1. Al3 Ni1 Ti12 (space group P4/mmm), Cd on the Al site (site 2 of 2), sublattice concentration 1/6: optB88-vdW (remark: doubtful: it includes the strain energy of another functional's geometry) substitution energy 0.99 eV
2. indium monoarsenide, Ca on the In site, sublattice concentration 1/16: HSE06 hybrid DFT (remark: doubtful: it includes the strain energy of another functional's geometry) substitution energy 0.17 eV